We ran r²SCAN+rVV10 on a-Ta0.84Hf0.16O2.42 (remark: a learned potential made the glass; this method failed its lab check; its conductivities tend to be low) and found that its κ_AF(600 K) is 0.830 W/m-K.
When amorphous Zr58Hf15Sc14Ta13 oxide is calculated with r²SCAN+rVV10 (remark: a learned potential made the glass; this method failed its lab check; its conductivities tend to be low), the κ_AF(100 K) is 0.460 W/m-K, the κ_AF(150 K) is 0.658 W/m-K, the κ_AF(200 K) is 0.802 W/m-K, the κ_AF(250 K) is 0.903 W/m-K, the κ_AF(400 K) is 1.06 W/m-K and the κ_AF(500 K) is 1.11 W/m-K.
We ran r²SCAN+rVV10 on a-Zn0.66Al0.34O1.17 (remark: a learned potential made the glass; this method failed its lab check; its conductivities tend to be low) and found that its κ_AF(100 K) is 0.436 W/m-K, its κ_AF(150 K) is 0.574 W/m-K, its κ_AF(200 K) is 0.668 W/m-K, its κ_AF(250 K) is 0.734 W/m-K, its κ_AF(400 K) is 0.841 W/m-K and its κ_AF(500 K) is 0.875 W/m-K.
When a-AlSiOxNy (Al:Si = 70:30, O:N = 68:32) is calculated with r²SCAN+rVV10 (remark: a learned potential made the glass; this method failed its lab check; its conductivities tend to be low), the κ_AF(100 K) is 0.539 W/m-K, the κ_AF(150 K) is 0.857 W/m-K, the κ_AF(200 K) is 1.10 W/m-K, the κ_AF(250 K) is 1.28 W/m-K, the κ_AF(400 K) is 1.59 W/m-K and the κ_AF(500 K) is 1.69 W/m-K.
We ran r²SCAN+rVV10 on a-Al0.75Hf0.1Zr0.1Si0.05O1.625 (remark: a learned potential made the glass; this method failed its lab check; its conductivities tend to be low) and found that its κ_AF(100 K) is 0.441 W/m-K, its κ_AF(150 K) is 0.690 W/m-K, its κ_AF(200 K) is 0.884 W/m-K, its κ_AF(250 K) is 1.03 W/m-K, its κ_AF(400 K) is 1.28 W/m-K and its κ_AF(500 K) is 1.36 W/m-K.
When a-Ge–As–Sb–Te (20 at.% Ge, 30 at.% As, 20 at.% Sb and 30 at.% Te) is calculated with r²SCAN+rVV10 (remark: a learned potential made the glass; this method failed its lab check; its conductivities tend to be low), the κ_AF(600 K) is 0.147 W/m-K.
When a-Ge0.38Sb0.29Se0.33 is calculated with r²SCAN+rVV10 (remark: a learned potential made the glass; this method failed its lab check; its conductivities tend to be low), the κ_AF(600 K) is 0.182 W/m-K.
We ran r²SCAN+rVV10 on a-Si0.76Na0.24O1.64 (remark: a learned potential made the glass; the cells have voids; this method failed its lab check; its conductivities tend to be low) and found that its κ_AF(600 K) is 1.05 W/m-K.
We ran r²SCAN+rVV10 on amorphous Ge27Ag20Ga19Se34 (remark: a learned potential made the glass; this method failed its lab check; its conductivities tend to be low) and found that its κ_AF(600 K) is 0.257 W/m-K.
We ran r²SCAN+rVV10 on a-Ge0.37Sb0.19Se0.44 (remark: a learned potential made the glass; this method failed its lab check; its conductivities tend to be low) and found that its κ_AF(600 K) is 0.177 W/m-K.
We ran r²SCAN+rVV10 on a-Ge0.22As0.41S0.37 (remark: a learned potential made the glass; this method failed its lab check; its conductivities tend to be low) and found that its κ_AF(600 K) is 0.189 W/m-K.
When amorphous Ta52Si28Hf20 oxide is calculated with r²SCAN+rVV10 (remark: a learned potential made the glass; this method failed its lab check; its conductivities tend to be low), the κ_AF(100 K) is 0.335 W/m-K, the κ_AF(150 K) is 0.440 W/m-K, the κ_AF(200 K) is 0.516 W/m-K, the κ_AF(250 K) is 0.574 W/m-K, the κ_AF(400 K) is 0.680 W/m-K and the κ_AF(500 K) is 0.718 W/m-K.
We ran r²SCAN+rVV10 on a-Ge0.11As0.23Se0.66 (remark: a learned potential made the glass; this method failed its lab check; its conductivities tend to be low) and found that its κ_AF(600 K) is 0.143 W/m-K.
When a-Ge–Sb–S (50 at.% Ge, 20 at.% Sb and 30 at.% S) is calculated with r²SCAN+rVV10 (remark: a learned potential made the glass; this method failed its lab check; its conductivities tend to be low), the κ_AF(600 K) is 0.224 W/m-K.
We ran r²SCAN+rVV10 on amorphous In51Zn49 oxide (remark: a learned potential made the glass; this method failed its lab check; its conductivities tend to be low) and found that its κ_AF(600 K) is 0.847 W/m-K.
When a-Al0.54Hf0.25La0.21O1.625 is calculated with r²SCAN+rVV10 (remark: a learned potential made the glass; this method failed its lab check; its conductivities tend to be low), the κ_AF(100 K) is 0.373 W/m-K, the κ_AF(150 K) is 0.547 W/m-K, the κ_AF(200 K) is 0.682 W/m-K, the κ_AF(250 K) is 0.781 W/m-K, the κ_AF(400 K) is 0.948 W/m-K and the κ_AF(500 K) is 1.00 W/m-K.
When amorphous Sb28Ge10Se52S10 is calculated with r²SCAN+rVV10 (remark: a learned potential made the glass; this method failed its lab check; its conductivities tend to be low), the κ_AF(100 K) is 0.137 W/m-K, the κ_AF(150 K) is 0.147 W/m-K, the κ_AF(200 K) is 0.151 W/m-K, the κ_AF(250 K) is 0.153 W/m-K, the κ_AF(400 K) is 0.155 W/m-K and the κ_AF(500 K) is 0.156 W/m-K.
We ran r²SCAN+rVV10 on a-As0.45Se0.55 (remark: a learned potential made the glass; this method failed its lab check; its conductivities tend to be low) and found that its κ_AF(600 K) is 0.156 W/m-K.
When a-Zr0.69Si0.25Hf0.06O2 is calculated with r²SCAN+rVV10 (remark: a learned potential made the glass; this method failed its lab check; its conductivities tend to be low), the κ_AF(600 K) is 1.08 W/m-K.
When amorphous Zr63Si29Hf8 oxide is calculated with r²SCAN+rVV10 (remark: a learned potential made the glass; this method failed its lab check; its conductivities tend to be low), the κ_AF(100 K) is 0.417 W/m-K, the κ_AF(150 K) is 0.589 W/m-K, the κ_AF(200 K) is 0.714 W/m-K, the κ_AF(250 K) is 0.803 W/m-K, the κ_AF(400 K) is 0.949 W/m-K and the κ_AF(500 K) is 0.997 W/m-K.
When a-SiAlMgCaOxNy (Si:Al:Mg:Ca = 61:15:13:11, O:N = 55:45) is calculated with r²SCAN+rVV10 (remark: a learned potential made the glass; this method failed its lab check; its conductivities tend to be low), the κ_AF(100 K) is 0.466 W/m-K, the κ_AF(150 K) is 0.702 W/m-K, the κ_AF(200 K) is 0.871 W/m-K, the κ_AF(250 K) is 0.994 W/m-K, the κ_AF(400 K) is 1.20 W/m-K and the κ_AF(500 K) is 1.28 W/m-K.
When a-HfSiLaOxNy (Hf:Si:La = 52:32:16, O:N = 80:20) is calculated with r²SCAN+rVV10 (remark: a learned potential made the glass; this method failed its lab check; its conductivities tend to be low), the κ_AF(600 K) is 0.786 W/m-K.
We ran r²SCAN+rVV10 on a-C-H (19 at.% H, balance C, mass density 2.206 g cm⁻³) (remark: a learned potential made the glass; this method failed its lab check; its conductivities tend to be low) and found that its κ_AF(600 K) is 2.28 W/m-K.
When a-Ta–La–O (26 at.% Ta, 3.6 at.% La and 70.4 at.% O) is calculated with r²SCAN+rVV10 (remark: a learned potential made the glass; this method failed its lab check; its conductivities tend to be low), the κ_AF(100 K) is 0.352 W/m-K, the κ_AF(150 K) is 0.466 W/m-K, the κ_AF(200 K) is 0.547 W/m-K, the κ_AF(250 K) is 0.606 W/m-K, the κ_AF(400 K) is 0.707 W/m-K and the κ_AF(500 K) is 0.740 W/m-K.
We ran r²SCAN+rVV10 on amorphous C60H40 at 2.467 g/cm³ (remark: a learned potential made the glass; the glass is under strong stress; this method failed its lab check; its conductivities tend to be low) and found that its κ_AF(600 K) is 2.41 W/m-K.
When a-Zn0.5Ga0.23Sn0.15W0.12O1.505 is calculated with r²SCAN+rVV10 (remark: a learned potential made the glass; this method failed its lab check; its conductivities tend to be low), the κ_AF(100 K) is 0.424 W/m-K, the κ_AF(150 K) is 0.549 W/m-K, the κ_AF(200 K) is 0.631 W/m-K, the κ_AF(250 K) is 0.687 W/m-K, the κ_AF(400 K) is 0.775 W/m-K and the κ_AF(500 K) is 0.802 W/m-K.
We ran r²SCAN+rVV10 on amorphous P13Te76Se11 (remark: a learned potential made the glass; this method failed its lab check; its conductivities tend to be low) and found that its κ_AF(100 K) is 0.131 W/m-K, its κ_AF(150 K) is 0.135 W/m-K, its κ_AF(200 K) is 0.136 W/m-K, its κ_AF(250 K) is 0.137 W/m-K, its κ_AF(400 K) is 0.138 W/m-K and its κ_AF(500 K) is 0.138 W/m-K.
We ran r²SCAN+rVV10 on a-Si0.55P0.3K0.15O1.925 (remark: a learned potential made the glass; the cells have voids; this method failed its lab check; its conductivities tend to be low) and found that its κ_AF(600 K) is 0.767 W/m-K.
When a-Hf0.51Zr0.25Al0.14Ti0.1O1.93 is calculated with r²SCAN+rVV10 (remark: a learned potential made the glass; this method failed its lab check; its conductivities tend to be low), the κ_AF(100 K) is 0.412 W/m-K, the κ_AF(150 K) is 0.593 W/m-K, the κ_AF(200 K) is 0.733 W/m-K, the κ_AF(250 K) is 0.836 W/m-K, the κ_AF(400 K) is 1.00 W/m-K and the κ_AF(500 K) is 1.06 W/m-K.
We ran r²SCAN+rVV10 on a-Ge0.28Te0.48Se0.24 (remark: a learned potential made the glass; this method failed its lab check; its conductivities tend to be low) and found that its κ_AF(600 K) is 0.131 W/m-K.
When amorphous In82Mg18 oxide is calculated with r²SCAN+rVV10 (remark: a learned potential made the glass; this method failed its lab check; its conductivities tend to be low), the κ_AF(100 K) is 0.436 W/m-K, the κ_AF(150 K) is 0.577 W/m-K, the κ_AF(200 K) is 0.677 W/m-K, the κ_AF(250 K) is 0.745 W/m-K, the κ_AF(400 K) is 0.847 W/m-K and the κ_AF(500 K) is 0.877 W/m-K.
We ran r²SCAN+rVV10 on a-Sn0.56In0.39Si0.05O1.805 (remark: a learned potential made the glass; this method failed its lab check; its conductivities tend to be low) and found that its κ_AF(100 K) is 0.423 W/m-K, its κ_AF(150 K) is 0.558 W/m-K, its κ_AF(200 K) is 0.651 W/m-K, its κ_AF(250 K) is 0.716 W/m-K, its κ_AF(400 K) is 0.818 W/m-K and its κ_AF(500 K) is 0.849 W/m-K.